Calculated properties

tetragonal GaAlAg2Te4 (I-4, tetragonal) | DFT (PBEsol) | cell volume per atom: 30 Å3/atom
monoclinic BiSbTe3 (C2/m, monoclinic) | DFT (PBEsol) (remark: doubtful: it relaxed to a cell whose proportions differ from the given one's by over 8%) | cell volume per atom: 32 Å3/atom
HfTi2N3 (P-3m1) | MACE-MPA-0 (machine-learned potential) | cell volume per atom: 10 Å3/atom
MoReS4 (Pm) | PBE+D3(BJ) | cell volume per atom: 17 Å3/atom